Simulation summary

| crystal | symmetry | system | theory | remark | result | observed |
|---|---|---|---|---|---|---|
| bare Cu(100) | - | recoil ejection of Cu from the surface, kick along the outward normal to the Cu atom, which has 8 Cu-Cu bonds to the surface and is outermost, 1.01 nm² cell at 0 K | r2SCAN molecular dynamics | this method missed its lab check on differences between elements' cohesive energies; may be off, as the trajectory didn't conserve energy well | threshold recoil energy 5.05 eV; ratio of the threshold recoil energy to the frozen-atom removal energy 1.11 | - |
| free-standing (111) slab of polar orthorhombic (Pca21) ZrO2 with 5 cation layers | - | bulk P along [001], H2O surface density of 2 per 46 Å² on each of the two faces | r2SCAN on r2SCAN+rVV10 geometries | not checked against measurements | energy of the crystal that it was cut from relative to the bulk monoclinic (P21/c) phase 50.0 meV per cation | - |
| amorphous In-Ga-Zn oxide (In:Ga:Zn = 4:1:1) | - | O atom (bonded to 3 In and 1 Zn; 3.40 Å from the defect) at an O vacancy (charge 0; the missing O was bonded to 3 In and 1 Zn; nearest metals In at 1.7 Å, In at 2.1 Å, Zn at 2.3 Å, In at 2.4 Å and Zn at 3.3 Å) | r2SCAN | not checked against measurements; a learned potential made the glass; it may ionize in a larger cell; with the core hole its sign may differ | initial-state O 1s binding-energy shift (relative to its element's mean in the defect-free film) -0.04 eV; initial-state O 1s binding-energy shift (relative to the same atom without the defect) 0.11 eV | - |
| Si(100)-(2×1) passivated with one F per dimer atom (two per dimer) | - | etch step (*Si)2(*SiF)Si• + CHF3(g) → (*Si)2(*SiF)SiF + CHF2(g) (the dangling bond taking F from CHF3), cell area 1.18 nm² | rev-vdW-DF2//r2SCAN+rVV10 | not checked against measurements | adsorption energy before reaction (negative if bound) -0.25 eV; reaction energy (from the separated reactants to the separated products) -0.19 eV; reaction energy (from the separated reactants to the adsorbed products, before desorption) -0.43 eV; desorption energy of the gaseous product 0.24 eV | - |
| gaseous MnO3Cl | - | name: chlorotrioxomanganese | binary-encounter-Bethe (BEB) theory on Hartree-Fock orbitals with an ωB97M-V threshold | not checked against measurements; its ionization threshold is unsure; Hartree-Fock's electronic state may differ from DFT's | total electron-impact ionization cross section at 200 eV 7.83 Å²; total electron-impact ionization cross section at 500 eV 5.00 Å²; total electron-impact ionization cross section at 1000 eV 3.15 Å² | - |
| TiSi2 | Fddd | off-center O on the Ti site, lattice parameters ordered a < b < c | PBEsol | not checked against measurements | formation energy relative to that of O's most stable site (extreme Ti-rich limit, where a native defect costs no energy) 2.84 eV; formation energy relative to that of O's most stable site (extreme Si-rich limit, where a native defect costs no energy) 0.00 eV; formation energy relative to that of O's most stable site (chemical potentials midway between their two extremes) 0.94 eV | - |
| the reaction SiF3N(CH3)2* → SiF2N(CH3)2* + F* on Co/Si-terminated CoSi(100) | - | - | harmonic transition-state theory on RPBE//rev-vdW-DF2 | the reactant is unbound in this method, so this means little | log10 of the forward rate constant in s⁻¹ (200 °C) 2.6; log10 of the forward rate constant in s⁻¹ (300 °C) 4.2; log10 of the forward rate constant in s⁻¹ (400 °C) 5.3 | - |
| cubic zinc-blende AlN with 25% of the cations substituted by Yb | - | fully relaxed Al36Yb12N48 supercell, one special quasi-random structure | HSE06 on r2SCAN+rVV10 geometries | not checked against measurements; 4f levels left out | highest filled level relative to the wurtzite phase's (aligned at the anions) -0.11 eV; lowest empty level relative to the wurtzite phase's (aligned at the anions) -0.49 eV | - |
| the reaction Ni(NO)* → Ni* + NO* on Ni/Si-terminated NiSi(111) | - | - | harmonic transition-state theory on optB88-vdW//rev-vdW-DF2 | the same calculation in rev-vdW-DF2 missed its lab check on barriers; the surface itself rearranges | log10 of the forward rate constant in s⁻¹ (200 °C) 5.2; log10 of the forward rate constant in s⁻¹ (300 °C) 6.3; log10 of the forward rate constant in s⁻¹ (400 °C) 7.0; log10 of the backward rate constant in s⁻¹ (300 °C, per site at unit coverages) 0.8 | - |
| NH3 adsorbed on amorphous Si2N2O with 1.7 NH2, 3.4 OH and 3.4 NH per nm² | - | coverage 0.85 per nm², intact | rev-vdW-DF2//r2SCAN+rVV10 | not checked against measurements; one small patch, and a learned potential made the glass; the surface is metastable, as it has a lower form | adsorption energy (negative if bound) -0.73 eV | - |
| hcp Ru | P63/mmc | Ga migration by the vacancy mechanism, path: the lowest for long-range travel, on Ru's site, paired with a vacancy of Ru | PBEsol | a rival form or path lies close; this method missed its lab check | lowest principal value of the saddle's elastic dipole less the ground state's orientation average (positive if it expands the crystal) -1.7 eV; middle principal value of the saddle's elastic dipole less the ground state's orientation average (positive if it expands the crystal) 3.6 eV; highest principal value of the saddle's elastic dipole less the ground state's orientation average (positive if it expands the crystal) 10.7 eV | - |
| the gas-phase reaction MoCl5(SH) → MoCl5 + SH | - | - | a collision-limit estimate on ωB97M-V//PBE0-D3(BJ) | not checked against measurements; unsure, as CCSD(T) disagrees; at the collision or kT/h limit | log10 of an upper bound on the high-pressure rate constant in s⁻¹ (300 °C) 13.1; log10 of an upper bound on the high-pressure rate constant in s⁻¹ (400 °C) 13.1 | - |
| amorphous oxide of In and Ga in the atomic ratio 1:1 | - | Ga atom (bonded to 4 O; 3.32 Å from the defect) at an O vacancy holding two H (charge 0; as two H on metals; the missing O was bonded to 1 In and 2 Ga; nearest metals Ga at 1.9 Å, Ga at 2.0 Å, In at 2.2 Å, In at 3.5 Å and Ga at 3.7 Å) | r2SCAN | such values missed their lab check; a learned potential made the glass | quadrupole coupling C_Q of ⁷¹Ga 24.3 MHz; field-gradient asymmetry η 0.62 | - |
| wurtzite CdS | P6_3mc | Mo replacing Cd, chemical potentials referenced to the elemental phases | HSE06 | a hybrid suits this metal reservoir poorly; not checked against measurements | formation energy with Fermi level in mid gap 1.67 eV; most stable charge with Fermi level in mid gap 2 e; formation energy with Fermi level at valence band top (charge +2) -0.56 eV; formation energy with Fermi level at valence band top (charge +1) 0.75 eV; formation energy with Fermi level at valence band top (charge 0) 2.65 eV | - |
| polar o-ZrO2 with 6.25% of the cations replaced by La, placed by filling adjacent cation planes normal to its b axis in turn, and 1.56% of the O sites vacant for compensation | - | zero stress, Zr30La2O63 supercell, homogeneous switching with the polar and spacer layers exchanging roles | PBEsol | the same calculation in r2SCAN+rVV10 missed its lab check; real films switch at far lower fields | intrinsic coercive field from the path's steepest slope (forward) 9.8 MV/cm; intrinsic coercive field from the path's steepest slope (backward) 7.6 MV/cm | - |
| CsCl-type CaCd | - | - | RPBE | - | lattice constant a 3.920 Å | a = 3.83 Å (bcc) |
| loss of one H atom from adsorbed RhH(PF3)4 to the Al/Rh-terminated RhAl(110) surface, leaving Rh(PF3)4* and H* | - | - | harmonic transition-state theory on RPBE//rev-vdW-DF2 | further bonds break past the saddle | log10 of the backward rate constant in s⁻¹ (300 °C, per site at unit coverages) 5.4; log10 of the reaction probability per collision from the gas (300 °C) -15.4 | - |
| Ne + Fe system (two neutral atoms in free space) | - | lowest-lying state found, measured from the free-atom dissociation limit | scalar-relativistic r2SCAN | not checked against measurements | interaction energy (0.15 Å apart) 9013.9 eV; interaction energy (0.2 Å apart) 5120.5 eV; interaction energy (0.25 Å apart) 3197.9 eV; interaction energy (0.3 Å apart) 2152.5 eV; interaction energy (0.35 Å apart) 1499.0 eV; interaction energy (0.4 Å apart) 1030.0 eV | - |
| Hf(OtBu)4 adsorbed on bare W(110) | - | coverage 0.67 per nm², intact | vdW-DF2 | the same calculation in r2SCAN+rVV10 missed its lab check | adsorption energy (negative if bound) -1.27 eV | - |
| 6-cation-layer brookite TiO2(100) slab in vacuum | - | indices for (a, b, c) = (9.2, 5.4, 5.1) Å, 1 HF(ads) per 28 Å² on each side | r2SCAN+rVV10 | not checked against measurements; sensitive to the arrangement of H; the k-mesh can miss a band edge | ionisation energy (mean of both faces) 8.24 eV; electron affinity (mean of both faces) 5.49 eV; calculated band gap (counting any surface states) 2.75 eV | - |
| a-InGaZnO4 | - | O atom (bonded to 3 Ga; 3.67 Å from the defect) at an O vacancy holding one H (charge -1; as H on metal; the missing O was bonded to 1 In, 2 Ga and 1 Zn; nearest metals Ga at 1.8 Å, Ga at 2.1 Å, In at 2.3 Å, Zn at 2.4 Å and In at 3.7 Å) | LAK on r2SCAN geometries | such values missed their lab check; a learned potential made the glass; metals trap two of the electrons, and in HSE06 such forms are almost never as stable as charge +1 | quadrupole coupling C_Q of ¹⁷O 4.62 MHz | - |
| Cl substituting for Al at the coincidence interface of Al3Sc(111) with Ru(0001) | - | substituting on the most open Al site, one solute atom per 0.87 nm², matched at 3:13 surface cells, rotated by 16.1°, Ru strained by 2.7% and 2.7% | r2SCAN | not checked against measurements; an idealized interface, with no sites tried inside the Ru; the two sides sheared, so it depends on the coverage | segregation energy from a substitutional site in bulk Al3Sc (negative if bound) -0.69 eV | - |
| Zn(C2H5)2 + Si2H6 → ZnH(C2H5) + CH3CH2SiH2SiH3 (gas-phase ligand exchange) | - | - | ωB97M-V//ωB97X-D3(BJ) | - | Eckart tunneling factor at the highest transition state (100 °C) 1.1; Eckart tunneling factor at the highest transition state (200 °C) 1.1; Eckart tunneling factor at the highest transition state (300 °C) 1; Eckart tunneling factor at the highest transition state (400 °C) 1 | - |
| vacancy of O at the head-to-tail 90° domain wall on (011) in polar orthorhombic (Pca21) HfO2 | - | a twin that exchanges b and c, by the operation (a,c,b), charge 0, defect at (0.25, 0.75, 0.75) of the non-polar parent's cell, 3-fold O site, one defect per 74 Å² of wall | r2SCAN+rVV10 | not checked against measurements | size of its energy difference between the two domains 0.001 eV | - |